DFT results

chalcopyrite copper gallium disulfide by DFT-r2SCAN -> calculated minimum direct band gap 1.25 eV; vs measured: band gap 2.5 eV (chalcopyrite)
TiCuAl in Imma by DFT-r2SCAN -> average volume per atom 14 Å³ per atom
rhombohedral MgVO2 in R-3m, rhombohedral by r²SCAN+U -> average volume per atom 10 Å³ per atom
orthorhombic Ca5Sb2Te2 in Cmce, orthorhombic by r²SCANh -> calculated minimum direct band gap 1.53 eV, calculated energy gap including spin-orbit interaction 1.36 eV, density 4.09 g/cm3, decomposition energy (negative if stable) 30 meV per atom
cubic antiperovskite Ca3AsN by r²SCAN+rVV10 -> calculated minimum direct band gap 1.04 eV
tetragonal ordered MgSe0.5S0.5 in P-4m2, tetragonal, point defect N_i by the study of a defect (r²SCAN, against HSE06's band edges) -> defect formation energy for a midgap Fermi level, minimized over the allowed atomic chemical potentials 4.16 eV, interstitial formation energy at mid-gap (elemental reference) 3.13 eV
tetragonal Ca4Sb2Te in I-42d, tetragonal by r²SCAN+rVV10 -> average volume per atom 30 Å³ per atom
zinc-blende MgSe in F-43m, temperature: 300, carriers: electrons, doping: 19 by AMSET in r²SCAN -> μe (AMSET, 300 K) 198 cm²/(V s), S (AMSET, ne = 10¹⁹ cm⁻³, T = 300 K) -129 μV K⁻¹, peak n-type thermoelectric power factor S²σ at 300 K from AMSET 4.3 μW/(cm K²)
Hg8Cd3RuTe12 in P1, (101) surface by DFT-r2SCAN -> surface formation energy 0.2 J m⁻²
Na3ErV2O8 in P21/c, Mg on Na's site by the study of a defect in HSE06 (with r²SCAN's lattice and size correction) (remark: 4f levels left out) -> donor ionisation energy EC − ED calculated with HSE06 1.24 eV, deepest defect level from the nearest band edge (HSE06) 1.24 eV
NaRe2O6 in Fm-3m by DFT-r2SCAN -> E_form -1.8 eV atom⁻¹
hexagonal molybdenum ditelluride in P63/mmc, hexagonal by HSE06+D3 -> magnetic moment per atom 0.0 μB per atom
tetragonal NiGaCrO4 in P4122, tetragonal by r²SCAN+U -> density 5.74 g/cm3, decomposition energy (negative if stable) -29 meV per atom
rhombohedral ZnHfO3 in R3c, rhombohedral by NEVPT2 -> position of the ³T_2(³F) band of Ni²⁺ 0.981 eV, Ni²⁺ ³A_2 → ³T_1(F) transition energy 1.67 eV, E(³T_1(P)) of Ni²⁺ 3.27 eV
monoclinic Ba8SrAu4RuO16 in Cm, monoclinic by DFT-r2SCAN (remark: the magnetic order is undecided) -> largest local moment 1.26 μB, Js 0.04 T
orthorhombic KInSe2 in Fdd2, orthorhombic by r²SCAN+rVV10 -> E_form -1.1 eV atom⁻¹